DFT results

r²SCAN on HSE06 geometries run on hexagonal boron nitride, H in an interstitial position neighboring Si replacing B, at the measured lattice, charge +1, spin 1/2, about Cs symmetry, nucleus: N with 3 B at 1.44 to 1.45 Å, 3.63 Å from the atom with the most spin, mean of 2 alike (remark: this charge is never the stable one) finished: quadrupole coupling eQVzz/h of ¹⁴N = -0.05 MHz, net spin on the atom (in its Voronoi cell) = 0.012 electrons
r²SCAN on HSE06 geometries run on wurtzite aluminum nitride [No. 186], Tc replacing Al, charge +2, spin 1, about C3v symmetry, nucleus: N with 4 Al at 1.87 to 1.90 Å, 3.7 Å from the atom with the most spin, mean of 6 alike finished: quadrupole coupling eQVzz/h of ¹⁴N = 0.05 MHz, net spin on the atom (in its Voronoi cell) = 0.004 electrons
r²SCAN on HSE06 geometries run on hexagonal gallium(III) nitride, F replacing N neighboring F replacing N, charge +1, spin 1/2, about C1 symmetry, nucleus: N with 4 Ga at 1.94 to 1.95 Å, 1.95 Å from the atom with the most spin (remark: this charge is never the stable one; the sign means little, as η is near 1) finished: quadrupole coupling eQVzz/h of ¹⁴N = 0.25 MHz